First-principles data

When interstitial C (C_i) in m-HfO2 (spin magnetic moments of 0 and 1 μB in charge states +2 and +1, respectively) is calculated with HSE06, the ΔQ in the one-dimensional configuration coordinate diagram (+2/+1) is 2.69 amu^½ Å and the largest atom displacement on changing charge state, +2/+1 is 0.16 Å.